Simulation summary

With r2SCAN on r2SCAN+rVV10 geometries, we obtain for a surface Ru atom (bonded to 9 Ru, and to N of the adsorbate; 0.1 Å above the adsorbate-free surface's top heavy atom) beside intact adsorbed Zr(NEtMe)4 on clean Ru(0001) (0.63 nm⁻² coverage) a Bader charge of Ru (ground state) of 0.00 e and a Bader charge of Ru (with the core hole, counting its charge) of -0.26 e.